AgTeO3 (P21/m, #11)
functional: DFT-r2SCAN
formation energy: -0.80 eV/atom

AcBiPo (I4/mmm, #139)
functional: r2SCAN+rVV10
formation energy: -1.26 eV/atom

Y3O3BrCl2 (Cmme, #67)
functional: r2SCAN+D4
formation energy: -3.40 eV/atom

CoO(OH) (Pmn21, #31), spin polarization neglected
functional: r2SCAN+rVV10
formation energy: -1.29 eV/atom

Lu3SiC (Pm-3m, #221)
functional: DFT-r2SCAN
formation energy: -0.60 eV/atom

(P3N3Br6)(Br2) (P1, #1)
functional: r2SCAN+D4
formation energy: -0.32 eV/atom

SnVO4 (Cmmm, #65)
functional: r2SCAN+U
formation energy: -2.19 eV/atom

BaB2O3F2 (P31m, #157)
functional: DFT-HSE06
formation energy: -3.08 eV/atom